With GGA-PBE, we obtain for GeSi4 (Imma) (on the lattice of SnSi4) a computed direct gap Eg,dir of 0.656 eV. Calculations on HfWO₅ (C2) (+1.2% biaxial strain parallel to (100)) with HSE06@PBE yield a computed band gap of 4.2 eV. With MACE-MPA-0 (machine-learned potential), we obtain for Nb₃TiO₈ (P2/m) (uniaxial [001] strain of +1.5%) a volume per atom of 12 Å³ per atom. Calculations on InGa₂Al₂As₅ (I4̄m2) (+3% biaxial strain parallel to (001)) with PBE+D3(BJ) yield a volume per atom of 25 Å³ per atom. Calculations on Sc₂Al₃In₃O₁₂ (R3) with GGA-PBEsol yield an E_form of -2.6 eV/atom. Calculations on AsTe₂I (Pmma) with PET-MAD-S 1.6 (machine-learned potential) yield a B0 of 26 GPa. With GGA-PBE, we obtain for ZrTi₂O₆ (C222) a lowest zone-center optical phonon frequency (negative if imaginary) of 14.92 cm^-1 and a one-third of the trace of the high-frequency dielectric tensor of 3.322. With GGA-PBE, we obtain for CrMn₃O₈ (C2/m) (uniaxial [001] strain of -0.8%) a maximum distance from Cr to its first-shell neighbors of 1.903 Å and a mean ε_trans of 0.364 %.